Q: What does r²SCAN give for orthorhombic V6Mn5Ir (Immm)?
A: The magnetic moment is 0.10 μB per atom.

Q: What does r²SCAN give for tetragonal Ni8Sb (I4/mmm)?
A: The density of states at the Fermi level with spin-orbit coupling is 1.09 per eV per atom.

Q: What does r2SCAN+rVV10 give for Lu2SeS2 (Immm)?
A: The calculated Eg (direct) is 2.62 eV.

Task: estimate the r²SCAN result for orthorhombic Ti5Co6Zn (Immm).
Answer: Ti-3d N(EF) per eV per Ti atom 0.43, Co-3d N(EF) per eV per Co atom 0.14 and Zn-3d N(EF) per eV per Zn atom 0.006